Simulation summary

cubic NdMg2(111)/rhombohedral Bi2Se3(0001) junction
functional: r2SCAN+rVV10
shortest distance across: 2.46 Å
interface dipole: -1.84 eV

Pbcn Mo2C(101) on I41/amd LuVO4(100)
functional: r2SCAN+rVV10
remark: this method failed a lab check: work of separation
work of separation: 1.66 J/m²

wurtzite aluminium nitride
functional: r2SCAN
density: 3.27 g/cm³
energy above competing phases: -1623 meV/atom
cohesive energy: 5.82 eV/atom
experiment: density = 3.26 g/cm³ (wurtzite, 300 K), cohesive energy = 5.76 eV per atom (heats of formation)

Au(111) on Al2O3(01−12) (corundum structure)
functional: r2SCAN+rVV10
spacing: 2.36 Å

cubic MgPd(100)/tetragonal Ba2OTe(001) junction, fit 2
functional: r2SCAN+rVV10
remark: this method failed a lab check: work of separation
work of separation: 1.11 J/m²

cubic PbSe(100) with a cubic GaAs(110) overlayer
functional: r2SCAN+rVV10 with HSE06 band edges
valence offset (film less substrate): -0.236 eV
conduction offset (film less substrate): 0.759 eV

SnO/HfSSe bilayer
functional: r2SCAN+rVV10 with HSE06 band edges
electron barrier from the lower sheet into the upper: 2.52 eV

cubic YPt2(110)/rhombohedral CaCN2(01-12) junction
functional: r2SCAN+rVV10
remark: this method failed a lab check: work of separation
work of separation: 1.21 J/m²

GaAs0.6875P0.3125/Hg0.1875Zn0.375Mg0.4375S on GaAs(110)
functional: HSE06+SOC
remark: this method failed a lab check: barrier for electrons
electron barrier from the first layer into the second: -0.215 eV

hexagonal ZrRhGa (No. 189), (10-11) slab
functional: r2SCAN
surface energy: 1.8 J/m2

AlGaSb2(110)–Ti2AlC interface
functional: r2SCAN with HSE06 band edges
remark: this method failed a lab check: a barrier's change between two contacts on one III–V crystal; this method failed a lab check: a barrier's change between two nitrides or other such compounds on Si or Ge
electron barrier: 0.212 eV
hole barrier: 0.636 eV

tetragonal InGaSb2(100) [zincblende (110)]/hexagonal CdS(10-10) junction
functional: r2SCAN+rVV10
work of separation: 0.419 J/m²
shortest distance across: 2.55 Å
interface dipole: -0.406 eV

hexagonal Li3P(0001)/tetragonal PtS(100) junction
functional: r2SCAN+rVV10
work of separation: 1.94 J/m²
shortest distance across: 2.19 Å
interface dipole: -2.04 eV

I-42d CuAlTe2(110) on C2/m As2Te3(201)
functional: r2SCAN+rVV10
work of separation: 0.266 J/m²
shortest distance across: 2.72 Å
interface dipole: 0.587 eV

SrGe on SiGe(001)
functional: r2SCAN
interface energy: 0.369 J/m²

hexagonal Ru(10-10) contact on hexagonal SrAgP(10-10)
functional: r2SCAN+rVV10 with HSE06 band edges
remark: this method failed a lab check: a barrier's change between two metals on one substrate
electron barrier: 1.32 eV
hole barrier: -0.375 eV